Computed values

At the r2SCAN+rVV10 level, the (010) facet of K2AgTaS4 in Fddd (outermost layer 2 S, subsurface K2AgTa, from the bulk band edges) shows an ionization potential of 5.82 eV.

According to r2SCAN+rVV10, the (011) facet of AsPO4 in Pnma (outermost layer As, subsurface O, from the bulk band edges) has an ionization potential of 8.29 eV.

According to HSE06 hybrid DFT, the (101) facet of Ca4TiN4 in P-1 (outermost layer Ca, subsurface CaN, from the bulk band edges) has an ionization potential of 2.34 eV.

At the r2SCAN+rVV10 level, the (-111) facet of C4H14Br4N2Pb in P-1 (outermost layer Br, subsurface HBr, 4 H, H2Br, H, C, HBr, N and C2NH3, from the bulk band edges) shows an ionization potential of 6.08 eV.

At the HSE06 hybrid DFT level, the (010) facet of niobium(V) oxide in P1 (outermost layer O (out of NbO), subsurface Nb (out of NbO2), 2 O (out of NbO2), Nb (out of NbO) and 2 O, from the bulk band edges) shows an ionization potential of 6.94 eV. Measurements on Nb2O5 (phase not stated) find an ionisation energy of 7.79 eV.

At the r2SCAN+U level, the (001) facet of KBaFeO3 in Cmce (outermost layer O, subsurface Ba, from the bulk band edges) shows an ionization potential of 4.40 eV.

According to r2SCAN+U, the (0001) surface of BaNi3V2O8(OH)2 in R-3m (ending in half a plane of BaO2 over H, from the bulk band edges) has an ionization potential of 5.23 eV.

At the HSE06 hybrid DFT level, the (100) facet of HgCd3Te4 in P-4m2 (outermost layer Cd2Te2, subsurface HgCdTe2, from the bulk band edges) shows an ionization potential of 5.57 eV.

At the HSE06 hybrid DFT level, the (100) facet of strontium magnesium fluoride in Cmc21 (outermost layer SrMgF4, subsurface SrMgF4, from the bulk band edges) shows an ionization potential of 8.96 eV.

At the r2SCAN meta-GGA level, the (010) facet of K3Ta2AsS11 in Cc (outermost layer half a plane of K, subsurface S, half a plane of K and S, from the bulk band edges) shows an ionization potential of 4.57 eV.

At the HSE06 hybrid DFT level, the (01-1) facet of BaMoF6 in P-1 (outermost layer F, subsurface F, F and BaMo, from the bulk band edges) shows an ionization potential of 6.93 eV.

According to HSE06 hybrid DFT, the (110) surface of luzonite-type In3GaAs4 in P-43m (ending in As over 2 In, from the bulk band edges) has an ionization potential of 5.17 eV.

At the HSE06 hybrid DFT level, the (01-1) facet of Gd5Y11O24 in P1 (outermost layer GdO3, subsurface 2 Y, from the bulk band edges) shows an ionization potential of 5.68 eV.

At the r2SCAN+rVV10 level, the (001) facet of Ba2GeSb4S10 in P42/mbc (outermost layer 2 S, subsurface Sb4S2, from the bulk band edges) shows an ionization potential of 5.80 eV.

According to r2SCAN meta-GGA, the (110) facet of CuFeCr4S8 in F-43m (outermost layer half a plane of Cr2S4, subsurface CuFeCr2S4, from the bulk band edges) has an ionization potential of 5.65 eV.

At the HSE06 hybrid DFT level, the (10-1) facet of SrLa2IrO6 in P21/c (outermost layer O, subsurface O and O, from the bulk band edges) shows an ionization potential of 4.27 eV.

At the r2SCAN meta-GGA level, the (001) facet of K3CaHP2O8 in C2/m (outermost layer half a plane of KH, subsurface O, from the bulk band edges) shows an ionization potential of 5.51 eV.

At the r2SCAN meta-GGA level, the (001) facet of hexagonal tungsten bronze-type aluminium fluoride (outermost layer half a plane of F, subsurface F and Al, from the bulk band edges) shows an ionization potential of 12.08 eV.

According to r2SCAN+rVV10, the (151) facet of Ba4In2O7 in Cmcm (outermost layer half a plane of Ba, subsurface InO2, from the bulk band edges) has an ionization potential of 3.10 eV.

At the r2SCAN meta-GGA level, the (001) surface of wolframite-type InVO4 in P2/c (ending in O over O and InV, from the bulk band edges) shows an ionization potential of 6.99 eV.

At the HSE06 hybrid DFT level, the (10-1) surface of Sr6Si2O in P21/c (ending in Sr over Sr and Sr, from the bulk band edges) shows an ionization potential of 2.15 eV.

At the r2SCAN meta-GGA level, the (10-11) facet of BTO in P63/mmc (outermost layer O (out of BaO3), subsurface Ba, from the bulk band edges) shows an ionization potential of 5.01 eV.

According to HSE06 hybrid DFT, the (110) facet of Cu2In2SeS3 in C2 (outermost layer S, subsurface In, from the bulk band edges) has an ionization potential of 5.89 eV.

At the HSE06 hybrid DFT level, the (001) facet of 6H-perovskite Ba3CaSb2O9 (outermost layer half a plane of Ca, subsurface O, from the bulk band edges) shows an ionization potential of 5.02 eV.

According to HSE06 hybrid DFT, the (110) facet of ZnMn2F6 in P42/mnm (outermost layer 3 F, subsurface Zn2Mn4F6, from the bulk band edges) has an ionization potential of 7.89 eV.

According to r2SCAN meta-GGA, the (001) facet of SrSnSiS4 in P21/m (outermost layer Sn, subsurface S, from the bulk band edges) has an ionization potential of 6.11 eV.

At the HSE06 hybrid DFT level, the (100) facet of SnGeO4 in Cmmm (outermost layer O, subsurface SnGeO2, from the bulk band edges) shows an ionization potential of 9.60 eV.

At the HSE06 hybrid DFT level, the (100) surface of MnGa2Se4 in I-4 (ending in half a plane of Se over MnGa2, from the bulk band edges) shows an ionization potential of 7.03 eV.

According to r2SCAN meta-GGA, the (11-1) facet of Cu2GaAlSe2S2 in C2 (outermost layer S, subsurface Ga, from the bulk band edges) has an ionization potential of 5.43 eV.

According to HSE06 hybrid DFT, the (110) facet of xenotime-type scandium arsenate (outermost layer 2 O, subsurface ScAs, from the bulk band edges) has an ionization potential of 9.44 eV.

At the HSE06 hybrid DFT level, the (110) facet of dysprosia in Ia-3 (outermost layer DyO2, subsurface O, from the bulk band edges) (remark: 4f levels left out) shows an ionization potential of 5.99 eV.

According to r2SCAN meta-GGA, the (111) surface of Cu2ZnO4 in Fd-3m (ending in Zn over 3 O, from the bulk band edges) has an ionization potential of 7.26 eV.